Computed values

elemental silicon (Si) [Fd3̄m, #227], Au interstitial at the 30° Shockley partial dislocation, Burgers vector 1/6⟨112⟩, line along ⟨110⟩, glide plane (111), core structure: glide set, with its core atoms paired along the line, one defect per 15.4 Å of line
functional: HSE06 on r²SCAN geometries
remark: not checked against measurements
most stable charge state (at the core, Fermi level at mid-gap): 1 e
most stable charge state (in the bulk, Fermi level at mid-gap): 1 e
transition level above the bulk valence band (+1/0, at the core): 0.59 eV
transition level above the bulk valence band (0/-1, at the core): 0.88 eV
transition level above the bulk valence band (+1/-1, in the bulk): 0.95 eV

gallium monoarsenide (GaAs) [F4̄3m, #216], V_Ga at the Ga core of the perfect 60° dislocation, Burgers vector 1/2⟨110⟩, line along ⟨110⟩, glide plane (111), core structure: glide set, with a 5/7 ring and a single period, one defect per 16.0 Å of line
functional: HSE06 on r²SCAN geometries
remark: not checked against measurements
most stable charge state (at the core, Fermi level at mid-gap): -1 e
most stable charge state (in the bulk, Fermi level at mid-gap): -2 e
transition level above the bulk valence band (+3/+1, in the bulk): 0.19 eV
transition level above the bulk valence band (+1/-2, in the bulk): 0.51 eV
transition level above the bulk valence band (-2/-3, in the bulk): 0.71 eV